CCSD(T)//ωB97X-D3(BJ) predicts that dissociative electron ionisation of an isolated CoCl(CO)2 molecule giving neutral Co(CO)2, Cl⁺ and 2 outgoing electrons (remark: not checked against measurements) has a thermochemical onset at 0 K of 16.57 eV.
ωB97M-V//ωB97X-D3(BJ) gives the metathesis reaction WF6 + SiH2Cl2 → WClF5 + SiH2ClF in the gas phase a κ_Eckart (highest TS, 100 °C) of 1, a κ_Eckart (highest TS, 200 °C) of 1, a κ_Eckart (highest TS, 300 °C) of 1 and a κ_Eckart (highest TS, 400 °C) of 1.
PBE0-D3(BJ) gives the gas-phase reaction Sc(NEtMe)3 → Sc(NEtMe)2 + NEtMe a d(Sc-N) to the leaving ligand in the reactant of 2.017 Å, a total Wiberg-Mayer bond index to the leaving ligand of 0.86, a reciprocal of the compliance constant of the bond that breaks of 235 N/m, a Bader charge of the leaving ligand in the reactant of -0.66 e and a De to unrelaxed fragments of 377 kJ mol⁻¹.
DFT (r2SCAN) gives Mo (Im-3m) ((112)[-1-11] shear at a constant hydrostatic pressure of 8 GPa, other stress components relaxed, stress and strain relative to the hydrostatic state) a strain perpendicular to the slip plane at a shear strain of 19.2% of 0.7 % and a strain perpendicular to the slip plane at a shear strain of 21% of 0.9 %.
r²SCAN-D4/SMD//B3LYP-D4 with 12 explicit outer waters gives ligand exchange between [Si(C2H4NO2)(OH)4]⁻ and C2H5NO2 yielding [Si(C2H4NO2)2(OH)3]⁻ and H2O in aqueous solution (ligand, in any protonation state: glycinate) (remark: not checked against measurements, and ωB97M-V/SMD's mean absolute error on binding constants is 1.8 log units) a log K at 25 °C of -6.1.
PBE0-D3(BJ)/SMD//B3LYP-D4 predicts that the aqueous etch step in which H2O cleaves the Ge-Ge bond of Ge(GeH3)(OH)2-GeH3 (cluster model of Ge) with assistance from H3PO4 (explicit solvation by 3 extra waters, 1 molar etchant, direct channel, not via an adduct) (remark: this method missed its lab check; in ωB97M-V/SMD it lies below a neighboring minimum, so is no barrier from that side) has a G_TS1 − ΣG(isolated reactants) at 25 °C (forming Ge–O and breaking Ge–Ge with H transfer) of 128.8 kJ mol⁻¹.
DFT (r2SCAN) gives hcp Ru(0001) under a graphene monolayer (101 Å² surface supercell) (remark: not checked against measurements) a share of surface-reflected electrons that conserve k∥ of 0.74 and an interband reflection probability of electrons of 0.25.
r²SCAN + transition-state theory predicts that missing oxygen atom in amorphous In-Zn oxide with an In-to-Zn atomic ratio of 1:2 (site average) (remark: a learned potential made the glass; not checked against measurements) has a log10 of the vacancy hop rate (s⁻¹), lowest-barrier hop, charge state +2, 100 °C of 6.7, a log10 of the vacancy hop rate (s⁻¹), lowest-barrier hop, charge state +2, 250 °C of 8.6 and a log10 of the vacancy hop rate (s⁻¹), lowest-barrier hop, charge state +2, 400 °C of 9.6.
r²SCAN with semicore states predicts that an O atom (bonded to 1 In, 1 Ga and 1 Zn at 1.89 to 2.14 Å) in InGaZnO4 in a low-density amorphous state at 5.53 g/cm³ (quenched sample no. 7, free of defects) (remark: such values missed their lab check; a learned potential made the glass) has a C_Q (e²qQ/h) of ¹⁷O of 4.48 MHz.
r²SCAN+rVV10 gives a surface Cu atom (bonded to 9 Cu, and to F of the adsorbate; level with the adsorbate-free surface's top heavy atom; one of 4 alike) beside reacted F2 (split into 2 × F (on Cu)) on clean Cu(111) surface (surface concentration Γ = 1.14 nm⁻²) (remark: other products may be lower) a shortest Cu–Cu bond length of 2.45 Å, a Cu-Cu bond length (max) of 2.67 Å and a distance from surface Cu to the bonded F atom of the adsorbate of 2.01 Å.
r²SCAN + harmonic transition-state theory gives a Ge2O≡Si• center near the interface of HfO2/SiO2 with Si0.75Ge0.25(001) coherently strained to Si (0.4 Å into the Si0.75Ge0.25 from interface 4, the lower (001) face of Si0.75Ge0.25 against SiO2, total charge 0, reaction: Si-H → bare Si + H on a nearby anion) (remark: one path at one site in one model; only H's modes are counted, with one too many at the saddle; no tunnelling; the same calculation in HSE06 missed its lab check) a forward H/D kinetic isotope effect at 125 °C of 1.3 and a forward H/D kinetic isotope effect at 400 °C of 1.2.
optB88-vdW//rev-vdW-DF2 predicts that the reaction SiCl2* → SiCl* + Cl* on Rh(111) precovered with 7.9 CO per nm² (1.01 nm² cell) (remark: the same calculation in rev-vdW-DF2 missed its lab check on clean surfaces' barriers; any barrier to entering the layer is left out) has an Ea,app (from the gas-phase reactant) of -2.42 eV.
r²SCAN+rVV10 predicts that the reaction Cl* + H* → HCl(g) (recombinative desorption) at the two atoms of one dimer (Ge-Cl and Sn-H) on otherwise clean Ge(001)-2×1 (2.56 nm² cell) (remark: this method missed its lab check on barriers) has an activation energy Ea of 1.44 eV, a reverse barrier height with respect to the products in their adsorbed state of 0.18 eV and an overall reaction barrier, maximum energy rise from any state to a subsequent state, including product desorption of 1.56 eV.
DFT-PBEsol gives a single W adatom on W(110) with a 3:1 W:Ta mixed surface layer (remark: the same calculation in r2SCAN+rVV10 missed its lab check on metal adatoms; the added element's arrangement is assumed) an energy change on adsorbing an isolated atom on the surface (negative if bound) of -7.693 eV.
r²SCAN+rVV10 gives the reaction MoCl5 → MoCl4* + Cl* on bare Ir(111) (1.02 nm² cell) a dTS(Mo–Cl) of the bond cleaved in the reaction of 3.00 Å, a lower bound on the magnitude of the imaginary vibrational frequency at the transition state of 63 cm-1 and a zero-point correction to the activation energy measured from the separated reactants of 0.02 eV.
ωB97X-D3(BJ) gives gaseous CH2ClBr⁺ (doublet, cation of: bromochloromethane) an integrated spin density on the Cl atom (Hirshfeld partitioning) of 0.37 and an integrated spin density on the Br atom (Hirshfeld partitioning) of 0.61.
RPBE//r²SCAN+rVV10 predicts that the reaction PH3(g) + Cl* → PH2* + HCl(g) (exchange with a surface group; the two bonds swap partners) at a surface Si atom that is rebonded to a step on Cl-covered Si(001)-2×1 with rebonded SB steps (4.73 nm² cell) (remark: not checked against measurements) has a precursor-state adsorption energy before reaction (negative = bound) of 0.31 eV, a net reaction energy including product desorption, from separated reactants to separated products of 0.55 eV and a pre-desorption reaction energy, from separated reactants to adsorbed products of 1.36 eV.
RPA+rSE@PBEsol//r²SCAN+rVV10 predicts that WF6 on trimethylsilylated α-cristobalite SiO2(101) (2.4 OSiMe3 and 2.4 OH per nm²) (0.61 intact molecules per nm²) (remark: not checked against measurements; one of several forms of this termination) has an adsorption energy (negative if bound) of -0.38 eV.
rev-vdW-DF2 gives substitutional CO on the N site in a freestanding h-BN monolayer (remark: depends on the cell's size; a lower bound, as the guest's own compounds aren't counted; not checked against measurements) a zero-charge formation energy under boron-rich conditions, with carbon from graphite and oxygen from O2 gas of 0.48 eV and a zero-charge formation energy under nitrogen-rich conditions, with carbon from graphite and oxygen from O2 gas of 3.03 eV.
DFT-PBEsol predicts that wurtzite Al0.83Sc0.17N containing 16.7 at.% indium relative to total cations (σ = 0, Al32Sc8In8N48 SQS (one configuration), homogeneous P reversal, wurtzite → h-BN-like → inverted wurtzite) (remark: not checked against measurements) has a ΔEsw (switching barrier) of 183.1 meV per formula unit, a reaction energy of polarization switching, E_final − E_initial, without dopant rearrangement of -0.1 meV per formula unit and a half the switched polarization along c of 120.4 μC/cm².
rev-vdW-DF2 gives the band of the skeletal bend at Mo bonded to Cl, Ge and two O (one mode per cell) at the reacting site after the step Ge-H* + MoO2Cl2 → Ge-MoO2Cl* + HCl on H-passivated Ge(100)-2×1 surface made up of H–Ge–Ge–H dimers (computational cell 1.3 nm² in area) (remark: not checked against measurements; the product may have lower forms) an IIR per cell (E ⊥ surface) of 0.0 km/mol.
ωB97M-V//r²SCAN+rVV10 gives atomic O adsorbed on 4H-SiC(000-1), with one H on each top C atom (at an adsorbate coverage of 1.02 per square nanometre) (remark: not checked against measurements; at best metastable, as a reacted form is lower in r2SCAN+rVV10; a bond of the surface opens) an adsorption energy (negative if bound) of -3.41 eV and an adsorption energy using one-half the total energy of free O2 as the zero of -0.74 eV.
DFT (r2SCAN) gives an O atom (bonded to 4 In; 2.54 Å from the defect) (the higher in shift of 2 such) at interstitial H (charge -1; as H on metal; nearest metals In at 1.7 Å, In at 2.1 Å, In at 3.1 Å, Ga at 3.2 Å and Ga at 3.4 Å) in amorphous InGaZnO_x (In/Ga/Zn molar ratio 4/1/1) (remark: not checked against measurements; a learned potential made the glass; usually not the lowest form at this charge; without the cell's charged background, about 0.2 eV higher per unit of positive charge; with the core hole its sign may differ) an initial-state ΔBE(O 1s) vs. the O mean in the defect-free film of 0.29 eV and an O 1s binding energy shift without final-state effects, relative to the same atom in the absence of the defect of -0.31 eV.
rev-vdW-DF2//r²SCAN+rVV10 gives the reaction NH2(surface) + HCl(g) → Cl(surface) + NH3(g) on AlN(0001) with every outermost Al singly capped (NH2:NH3 = 3:1), following NH2 → Cl ligand exchange at 1.0 nm⁻² (periodic surface cell, 1.00 nm² in area) (remark: not checked against measurements; the polar slab has an unscreened field) a mean reaction energy between zero coverage and this coverage of -1.09 eV.